DFT results

formula	symmetry	case	theory	remark	result
Hf1 O4 W1	P4/nmm	-	DFT-LDA	-	volume 10.0 Å³/atom
Mg1 Sn1 Zr1	P4/nmm	(100) face, 10.2 Å film	DFT-LDA	doubtful: it includes the strain energy of another functional's geometry	surface energy 1.40 J/m2
Ga3 Pt1 Sn2 Y3	P6̄2m	-	SG4	-	density of states within about 0.2 eV of the Fermi level 0.463 states/eV per atom
Pb6 S1 Te5	P3̄m1	(101̄0) face, 3.9 Å film	DFT-LDA	-	ionization energy 4.49 eV
Ag2 Sn1 Zn2	P4/mbm	(100) face, 11.7 Å film	DFT (PBEsol)	doubtful	density of states within about 0.2 eV of the Fermi level 0.248 states/eV per atom
Ag2 Au1 In1	I4̄m2	-	DFT (PBEsol)	-	density of states within about 0.4 eV of the Fermi level 0.292 states/eV per atom
Fe3 Mn2 Ni2	C2/m	(100) face, 14.8 Å film	SCAN+rVV10	not the ground state; doubtful: it includes the strain energy of another functional's geometry	surface energy 2.19 J/m2
Hf4 S1 Se9 Ti1	Cm	sheet, 1 layer	r2SCAN+rVV10	doubtful: differences from other cells or methods may come from unequal k-meshes, smearings or other settings	cleavage energy 0.31 J/m2
Ge1 In1 S3	-	neutral V_In in a sheet, 30-atom cell, from the pure elements	r2SCAN+D3(BJ)-ATM	-	defect formation energy 1.97 eV
Co1 Mn1 Ni6	C2/m	neutral Oᵢ, 32-atom cell	DFT (PBEsol)	-	density of states within about 0.4 eV of the Fermi level 1.319 states/eV per atom; spin polarisation near the Fermi level -32.64 %; net spin moment of the cell 31.94 μB; largest spin moment on one atom 2.990 μB
Mo1 Te4 Zr1	Cm	-	HSE06 hybrid DFT	doubtful: it includes the strain energy of another functional's geometry	energy of formation -0.55 eV/atom
ordered MgSe₀.₅Te₀.₅	R3̄m	-	HSE06 hybrid DFT	-	energy of formation -1.16 eV/atom
Au5 Cu1	Amm2	(010) face, 8.5 Å film	r2SCAN meta-GGA	-	density of states within about 0.2 eV of the Fermi level 0.317 states/eV per atom
Cr2 K2 O8 Pb1	R3̄m	-	HSE06 hybrid DFT	-	calculated widest gap near the Fermi level 3.632 eV; calculated gap between filled and empty levels 3.632 eV
Ga1 Ir2 Zn1	Fm3̄m	Si_Ga, 1 in 8	r2SCAN meta-GGA	-	lattice constant a 6.006 Å; mean distance from the doped site to its 8 nearest neighbours 2.542 Å; change in volume per atom -0.553 %
Cr1 Hf2 N3	Immm	(001) face, 18.4 Å film	HSEsol	-	density of states within about 0.2 eV of the Fermi level 0.182 states/eV per atom; spin polarisation near the Fermi level 11.31 %; largest spin moment on one atom 2.903 μB
Al1 As2 Ga3 In1 P3	C222	-	DFT (PBEsol)	doubtful: it relaxed to a cell whose proportions differ from the given one's by over 8%	energy of formation -0.34 eV/atom
Cu1 F6 Pt1	R3̄	Bi_Pt, 1 in 4	r2SCAN meta-GGA	-	substitution energy -4.13 eV
Ni2SiO4	Fd-3m	Ti substituting for Si, 1 in 4	vdW-DF2	-	calculated widest gap near the Fermi level 0.879 eV; calculated gap between filled and empty levels 0.879 eV
Ag1 Au1 Ca1 Sr1	F4̄3m	-	MACE-MPA-0 (machine-learned potential)	-	bulk modulus 33 GPa
Al1 As2 B2 P1	Imm2	(100) face, 5.3 Å film	HSE06 hybrid DFT	-	calculated smallest direct gap 0.559 eV
Ir2 Zn1 Zr1	Fm3̄m	(110) face, 6.6 Å film	DFT (PBEsol)	doubtful	density of states within about 0.2 eV of the Fermi level 0.628 states/eV per atom
Ir1 Nb1 Pb1	F4̄3m	-	EV93	doubtful	hole mass (harmonic mean over directions) 0.383 m_e
zinc telluride (ZnTe)	R3̄m	neutral V_Te, 28-atom cell, Te-rich	vdW-DF3-opt2	-	defect formation energy 1.90 eV
Ru2CuAl3	P4/mmm	-	PET-MAD-S 1.6 (machine-learned potential)	-	elastic constant C44 114.5 GPa; Poisson's ratio (Hill average) 0.247; longitudinal speed of sound in a polycrystal 6.449 km/s; transverse speed of sound in a polycrystal 3.738 km/s; elastic Debye temperature 523.3 K
Hf2 S5 Ta1 Te1	P3m1	Ti_Hf (6-fold site), 1 in 8	r2SCAN meta-GGA	doubtful	density of states within about 0.4 eV of the Fermi level 0.362 states/eV per atom
At1 H4 N1	P4̄3m	As_N, 1 in 8	r2SCAN+rVV10	-	substitution energy 3.14 eV
Ga2Si2O7	P21/c	(010) surface, 4.7 Å film	BEEF-vdW	doubtful: it includes the strain energy of another functional's geometry	surface energy 0.83 J/m2
Ag1 Au3 Pd3	P6₃/m	(0001) face, 11.7 Å film	r2SCAN meta-GGA	-	density of states within about 0.2 eV of the Fermi level 0.597 states/eV per atom
AuAg4In	Cmmm	(100) surface, 6.1 Å film	DFT-LDA	doubtful	density of states within about 0.2 eV of the Fermi level 0.296 states/eV per atom
Cl6 Er1 Na3	P2₁/c	(010) face, 3.6 Å film	HISS	-	ionization energy 7.99 eV
As1 La1 Zr1	P4/nmm	-	LDA (VWN)	-	density of states within about 0.2 eV of the Fermi level 0.878 states/eV per atom